surface reaction CH₃CH₂C* → CH₃CHC* + H* on the Si-terminated IrSi(011) surface (axes b < a < c) by r²SCAN+rVV10//rev-vdW-DF2 (remark: not checked against measurements) => reaction energy (each species adsorbed separately) -0.22 eV
N_O near the a-SiO₂/a-InGaZnO₄ interface (model 2), 6.4 Å into the amorphous InGaZnO4 from interface 1 by HSE06 (remark: one site in one model; shallow levels aren't counted; includes a wider rearrangement of the stack) => stable charge with the Fermi level at the VBM of amorphous InGaZnO4 4 e, stable charge with the Fermi level at the CBM of amorphous InGaZnO4 -1 e
a-In–Ga–Zn–O with cation ratio In:Ga:Zn = 4:1:1, In atom (neighbours O at 2.01, 2.04, 2.12 and 2.14 Å; nearest metal Zn at 2.90 Å; 4.53 Å from the defect) at an O vacancy (charge +1; the missing O was bonded to 1 In, 1 Ga and 2 Zn; nearest metals Ga at 1.8 Å, In at 2.3 Å, Zn at 2.3 Å, Zn at 2.5 Å and Zn at 3.4 Å) by LAK on r²SCAN geometries (remark: not checked against measurements; a learned potential made the glass; it may ionize in a larger cell; the isotropic part lacks core polarization; this form is never the stable one in HSE06) => isotropic ¹¹⁵In hyperfine coupling 93.0 MHz, principal ¹¹⁵In hyperfine value (smallest in size) 90.0 MHz, principal ¹¹⁵In hyperfine value (middle in size) 90.0 MHz, principal ¹¹⁵In hyperfine value (largest in size) 99.0 MHz
clean Ru(0001) surface, reaction Hf(NMe2)4 → C8H23HfN4* + H* (by C-H scission; Hf(NMe2)4 = tetrakis(dimethylamido)hafnium) at a full inhibitor layer of butanoic acid (bound by nPrCOOH → C4H7O2* + ½ H2; 6.3 per nm²), less one molecule per cell,, 1.57 nm² cell, gas at 10 Pa by transition-state theory on rev-vdW-DF2//r²SCAN+rVV10 (remark: not checked against measurements; a product has no bond to the surface, and might desorb; with estimated vibrations) => log10 of the reverse rate constant in s⁻¹ (250 °C) 1.6
diamond cubic Si (space group Fd-3m), interstitial B, charge 0, spin 1/2, about Cs symmetry by r²SCAN on HSE06 geometries (remark: this charge is never the stable one) => net spin on all the B atoms 0.36 electrons, net spin on all the Si atoms 0.64 electrons
gaseous Te(OEt)2 by PBE0-D3(BJ) => Te-O distance (centre to ligand) 1.944 Å, intrinsic atomic orbital charge on the central Te 0.83 e, Bader charge on the central Te 1.12 e
amorphous HfO₂ bearing 6.7 OH groups per square nanometer, surface O atom (bonded to 2 H and Hf; donating an H bond to Cl, donating an H bond to O; 1.2 Å below the adsorbate-free surface's top heavy atom) beside intact adsorbed BCl3, coverage 0.84 per nm² by r²SCAN on r²SCAN+rVV10 geometries (remark: one small patch, and a learned potential made the glass; a bond of the surface opens) => Bader charge of O (ground state) -1.41 e, Bader charge of O (with the core hole, counting its charge) -0.87 e
α-quartz SiO2 (space group P3221), As on Si's site next to C on O's site, charge 0, spin 1/2, about C1 symmetry by r²SCAN on HSE06 geometries => net spin on all the As atoms 0.02 electrons, net spin on all the C atoms 0.72 electrons, net spin on all the O atoms 0.22 electrons, net spin on all the Si atoms 0.04 electrons
Rh vacancy on the Al/Rh-terminated (211) surface of CsCl-type RhAl, ideal cut by r2SCAN (remark: not checked against measurements; uses lower magnetic states in which it wasn't relaxed; this ideal face wouldn't be stable in equilibrium) => Vineyard attempt frequency (along [01-1]) 17 THz, magnitude of the saddle's imaginary frequency (along [01-1]) 1.5 THz
gaseous Pt(SiH2Cl)Cl3(CO) by ωB97X-D3(BJ) (remark: a species has a lower, rearranged form) => dipole moment 1.28 D
bare NiSi(010), in the setting Pnma, whose b is the shortest axis, F atom (in C4F6, which has no bond to the surface; bonded to C; F-C 1.30 Å; one of 2 alike) of reacted octafluorocyclobutane (split into C4F6 (with no bond to the surface) and 2 × F (on Si)), coverage 0.89 per nm² by r²SCAN ΔSCF on r²SCAN+rVV10 geometries (remark: not checked against measurements; the thin slab distorts; the surface is metastable, as it has a lower form; other products may be lower) => initial-state part of the F 1s shift (relative to F bonded to C in gaseous C4F8, after adding the adsorbate-free surface's work function) 0.40 eV
monoclinic O₂Zr, pair made of a N-on-O substitution and a F-on-O substitution, charge 0, on the O site with 3 Zr at 2.05 to 2.16 Å and the O site with 4 Zr at 2.15 to 2.27 Å, atom: N with 4 Zr at 2.12 to 2.22 Å, 1 F at 2.55 Å and 3 O at 2.65 to 2.73 Å, part of the defect by r2SCAN => Bader charge of N (ground state) -1.69 e
amorphous InGaZnO₄ generated with a cooling rate of 270 K/ps, In atom (bonded to 5 O; to 6 O without the defect; 2.39 Å from the defect) at an O vacancy (charge 0; the missing O was bonded to 3 In and 1 Ga; nearest metals In at 1.5 Å, In at 2.1 Å, In at 2.4 Å, Ga at 2.8 Å and In at 3.7 Å) by LAK on r²SCAN geometries (remark: such values missed their lab check, which had only other elements; a learned potential made the glass) => quadrupole coupling C_Q of ¹¹⁵In -203 MHz
aqueous conversion of [NiCl2(OH)(H2O)3]⁻ (octahedral, triplet) to [NiCl2(OH)(H2O)2]⁻ (square pyramidal, triplet), balanced by liquid water by ωB97M-V/SMD//B3LYP-D4 with no outer waters (remark: not checked against measurements) => standard Gibbs energy change at 25 °C 1.3 kJ/mol
amorphous Ga2O3, O atom (neighbours Ga at 1.83 Å (which has 4 O), Ga at 1.85 Å (4 O), Ga at 2.12 Å (5 O); 3.38 Å from the defect) at an O vacancy holding one H (charge -1; as H on metal; the missing O was bonded to 3 Ga; nearest metals Ga at 1.8 Å, Ga at 1.9 Å, Ga at 2.4 Å, Ga at 3.3 Å and Ga at 3.6 Å) by r2SCAN (remark: such values missed their lab check; a learned potential made the glass; metals trap two of the electrons, and in HSE06 such forms are almost never as stable as charge +1) => quadrupole coupling C_Q of ¹⁷O 4.89 MHz, field-gradient asymmetry η 0.49
bare W(110), butanethiol adsorbed, 1.13 nm² cell by transition-state theory on rev-vdW-DF2//r²SCAN+rVV10 (remark: this method missed its lab check on desorption) => Arrhenius activation energy of molecular desorption (250 °C) 1.79 eV, log10 of the rate constant of molecular desorption in s⁻¹ (150 °C) -3.0, log10 of the rate constant of molecular desorption in s⁻¹ (250 °C) 1.1, log10 of the rate constant of molecular desorption in s⁻¹ (350 °C) 3.8, log10 of the rate constant of molecular desorption in s⁻¹ (450 °C) 5.8
PtTaTe₅ (space group Cmcm), r2SCAN structure, axes a < b < c by LAK + Boltzmann transport with a constant relaxation time (remark: the same calculation in r2SCAN missed its lab check on Hall coefficients for a constant mean free path; without dispersion, so weakly bound layers or chains may lie too far apart; so anisotropic that a polycrystal's value can lie far from the mean; numerically unsure, as it hardly conducts in one direction) => ordinary weak-field Hall coefficient at 295 K (negative if electron-like) (field along a) 24.3 ×10⁻¹⁰ m³/C, ordinary weak-field Hall coefficient at 295 K (negative if electron-like) (field along b) 4.28 ×10⁻¹⁰ m³/C, ordinary weak-field Hall coefficient at 295 K (negative if electron-like) (field along c) 5.34 ×10⁻¹⁰ m³/C, ordinary weak-field Hall coefficient at 295 K (negative if electron-like) (averaged over directions) 11.3 ×10⁻¹⁰ m³/C
the aqueous cleavage of the Si-N bond of Si(NH2)3-NH2 (a cluster model of silicon nitride) by OH⁻ with N(CH3)4⁺, 3 further explicit waters, etchant at 1 mol/L, its parts already together, associative path by ωB97M-V/C-PCM//B3LYP-D4 (remark: this method missed its lab check; ωB97M-V's Si-N barriers are far below those from measured etch rates) => Gibbs energy barrier at 25 °C (largest rise from the reactants or any minimum reached first) 62.0 kJ/mol, log10 of the Eyring rate per bond in s⁻¹ (25 °C, 1 mol/L of preassociated etchant) 1.9
sigma-5 (210)[001] symmetric tilt grain boundary in fcc Cu with Au impurity, one solute atom per 0.86 nm² by RPBE (remark: only its sign in r2SCAN was checked against measurements) => Rice-Wang change in the work of separation per solute atom (negative if embrittling) (solute at its most stable site on either fracture surface) -0.15 eV
Ru(0001) surface covered by disordered RuO₂ with 3.8 OH/nm² (Ru native-oxide model), reaction [C4H12NSi]* + Ru(tmm)(CO)3 → [C4H12NSi]Ru(tmm)(CO)2* + CO (Ru(tmm)(CO)3 = tricarbonyl(trimethylenemethane)ruthenium) at a full inhibitor layer of bis(dimethylamino)dimethylsilane (bound by SiMe2(NMe2)2 + H* → SiC4H12N* + C2H7N; 1.9 per nm²), 1.57 nm² cell, gas at 10 Pa by transition-state theory on r²SCAN+rVV10 (remark: not checked against measurements; an unconfirmed saddle; one patch of a glass that a learned potential made; with estimated vibrations) => Arrhenius activation energy of the reaction from the adsorbed state (250 °C) 2.10 eV, log10 of the prefactor of the reaction from the adsorbed state in s⁻¹ (250 °C) 12.4, log10 of the rate constant of the reaction from the adsorbed state in s⁻¹ (250 °C) -7.8, log10 of the reverse rate constant in s⁻¹ (250 °C) 6.3, log10 of the reaction probability per collision (250 °C) -20.0
a rearranged form of bare β-Si3N4(0001), after replacing 2.0 N per nm² by 3 Cl each, 1.50 nm² cell by r²SCAN+rVV10 (remark: a rebuilt layer, which a real surface needn't reach) => mean Bader charge before the modification (surface Si bonded to 1 Cl of the added atoms) 3.09 e, mean Bader charge after the modification (surface Si bonded to 1 Cl of the added atoms) 3.17 e, mean length of the intact back bonds to N before the modification (surface Si bonded to 1 Cl of the added atoms) 1.771 Å, mean length of the intact back bonds to N after the modification (surface Si bonded to 1 Cl of the added atoms) 1.727 Å
electron-impact fragmentation of SO₂(OH) gas into the positive ion SO₂⁺ and the negative ion OH⁻ by CCSD(T)//ωB97X-D3(BJ) (remark: not checked against measurements) => thermochemical threshold energy at 0 K 11.60 eV
MgO, C-on-O substitution, charge +4, atom: O with 1 C at 1.47 Å and 6 Mg at 2.15 to 2.46 Å, 1.5 Å from the defect by HSE06 ΔSCF on r²SCAN geometries (remark: such values missed their lab check) => core-level O 1s binding-energy shift (relative to the perfect crystal) 3.77 eV
CH₃CH₂CH₃ on Al/Co-terminated CoAl(110) by RPBE//rev-vdW-DF2 (remark: the same calculation in rev-vdW-DF2 missed its lab check) => adsorption energy (negative if bound) 0.22 eV, formation energy (against CH4(g) and H2(g)) 1.82 eV